- Co6FeNiSb8Th8 (space group No. 216): r2SCAN+rVV10 shear modulus 51 GPa, Young's modulus 133 GPa
- MoOsB4 (space group Pmmn): DFT-r2SCAN theoretical band gap 0.00 eV
- GdIn31O48 (space group No. 148): r2SCAN, from the elastic constants longitudinal sound speed of a polycrystal 5.98 km/s, shear sound speed of a polycrystal 3.00 km/s, Debye temperature from the elastic constants 424 K
- B3IrNi4 (space group No. 140): DFT-r2SCAN density 10.43 g/cm³, energy above competing phases 162 meV/atom, cohesive energy 5.66 eV/atom, states at Fermi level 0.53 per eV per atom